DFT results

ZnHgSeS (No. 160)
functional: r²SCAN+rVV10
distance between the nearest zinc and sulfur atoms: 2.31 angstrom
distance between the nearest zinc and selenium atoms: 2.47 angstrom
distance between the nearest mercury and sulfur atoms: 2.54 angstrom

PtRb2Se2 (No. 71)
functional: r²SCAN+rVV10
distance between the nearest platinum and selenium atoms: 2.49 angstrom
distance between the nearest rubidium and selenium atoms: 3.45 angstrom

Mg2CoH5 (P4/nmm)
functional: DFT (r2SCAN)
distance between the nearest cobalt and hydrogen atoms: 1.51 angstrom
distance between the nearest magnesium and hydrogen atoms: 2.17 angstrom

NaPr2OsO6 (P21/c)
functional: DFT (r2SCAN)
distance between the nearest osmium and oxygen atoms: 1.96 angstrom
distance between the nearest sodium and oxygen atoms: 2.26 angstrom
distance between the nearest praseodymium and oxygen atoms: 2.37 angstrom

GaInCu2S4 (No. 121)
functional: DFT (r2SCAN)
distance between the nearest copper and sulfur atoms: 2.30 angstrom
distance between the nearest gallium and sulfur atoms: 2.30 angstrom
distance between the nearest indium and sulfur atoms: 2.49 angstrom

MgPtF6 (R-3)
functional: DFT (r2SCAN)
distance between the nearest platinum and fluorine atoms: 1.94 angstrom
distance between the nearest magnesium and fluorine atoms: 1.99 angstrom

Ba3SiO5 (No. 215)
functional: DFT (r2SCAN)
distance between the nearest silicon and oxygen atoms: 1.64 angstrom
distance between the nearest barium and oxygen atoms: 2.71 angstrom

SrP3 (No. 12)
functional: DFT (r2SCAN)
minimum P–P interatomic distance: 2.18 angstrom
distance between the nearest strontium and phosphorus atoms: 3.07 angstrom

quadruple perovskite TmCu3Fe4O12 (Im-3)
functional: r²SCAN+U
distance between the nearest copper and oxygen atoms: 1.86 angstrom
distance between the nearest iron and oxygen atoms: 1.99 angstrom
distance between the nearest thulium and oxygen atoms: 2.56 angstrom

MnLu2S4 (No. 227)
functional: DFT (r2SCAN)
distance between the nearest manganese and sulfur atoms: 2.45 angstrom
distance between the nearest lutetium and sulfur atoms: 2.67 angstrom

Tl2SnS3 (C2/m)
functional: r²SCAN+rVV10
distance between the nearest tin and sulfur atoms: 2.37 angstrom
distance between the nearest thallium and sulfur atoms: 3.11 angstrom

TlBr (Cmcm)
functional: r²SCAN+rVV10
distance between the nearest thallium and bromine atoms: 3.11 angstrom

Ti3O5 (No. 12)
functional: r²SCAN+U
distance between the nearest titanium and oxygen atoms: 1.81 angstrom

Mg2SrF6 (No. 162)
functional: DFT (r2SCAN)
distance between the nearest magnesium and fluorine atoms: 1.98 angstrom
distance between the nearest strontium and fluorine atoms: 2.44 angstrom

CuEuSeF (No. 129)
functional: DFT (r2SCAN)
distance between the nearest europium and fluorine atoms: 2.48 angstrom
distance between the nearest copper and selenium atoms: 2.51 angstrom

ZnHgMg2S4 (No. 121)
functional: DFT (r2SCAN)
distance between the nearest zinc and sulfur atoms: 2.34 angstrom
distance between the nearest magnesium and sulfur atoms: 2.45 angstrom
distance between the nearest mercury and sulfur atoms: 2.57 angstrom